Simulation summary

Q: What does LDA give for MgLu3O [#221]?
A: The near-Fermi-level density of states (DOS, window half-width ≈ 0.2 eV) is 0.475 states/eV per atom.

Q: What does MS-PBEl give for Hf4O [#221]?
A: The near-Fermi-level density of states (DOS, window half-width ≈ 0.2 eV) is 0.695 states/eV per atom.

Q: What does LDA give for ordered AgIn0.5Ga0.5 [#123] (using the Mg2InGa cell parameters)?
A: The near-Fermi-level density of states (DOS, window half-width ≈ 0.2 eV) is 0.392 states/eV per atom.

Q: What does HSE06 give for TiRu2P2 [#139] (using the ScRu2P2 cell parameters)?
A: The near-Fermi-level density of states (DOS, window half-width ≈ 0.2 eV) is 0.419 states/eV per atom.

Q: What does HSE06 give for Co3In2Ge [#65]?
A: The near-Fermi-level density of states (DOS, window half-width ≈ 0.2 eV) is 0.384 states/eV per atom.

Task: estimate the LDA result for GaSH [#187].
Answer: near-Fermi-level density of states (DOS, window half-width ≈ 0.2 eV) 0.301 states/eV per atom and Fermi velocity averaged over the Fermi surface 7.273 10⁵ m/s

Task: estimate the HSE06 result for InAsO2 [#166] (using the InScO2 cell parameters).
Answer: near-Fermi-level density of states (DOS, window half-width ≈ 0.2 eV) 0.141 states/eV per atom

Task: estimate the LDA result for NbWCN [#31].
Answer: near-Fermi-level density of states (DOS, window half-width ≈ 0.2 eV) 0.134 states/eV per atom